{"compound": "Ca4Cu", "space_group": "Cmcm", "method": "GGA-PBEsol", "crystallographic density Dx [g/cm³]": 2.22, "energy relative to the most stable decomposition products [meV per atom]": 10, "electronic DOS g(EF) [per eV per atom]": 0.75}
{"compound": "orthorhombic CaVO3", "space_group": "Pnma", "experimental value": "density = 4.291 g/cm³ (perovskite type, X-ray cell volume)", "method": "r²SCAN", "crystallographic density Dx [g/cm³]": 4.33, "energy relative to the most stable decomposition products [meV per atom]": -14, "cohesive energy [eV atom⁻¹]": 6.08, "electronic DOS g(EF) [per eV per atom]": 0.31}
{"compound": "TiV2C3", "space_group": "P-3m1", "method": "r²SCAN", "crystallographic density Dx [g/cm³]": 5.54, "energy relative to the most stable decomposition products [meV per atom]": 42, "cohesive energy [eV atom⁻¹]": 6.83, "electronic DOS g(EF) [per eV per atom]": 0.42}
{"compound": "Fe8Co", "space_group": "R-3", "method": "r²SCAN", "crystallographic density Dx [g/cm³]": 8.02, "energy relative to the most stable decomposition products [meV per atom]": 5, "cohesive energy [eV atom⁻¹]": 4.73, "electronic DOS g(EF) [per eV per atom]": 0.66}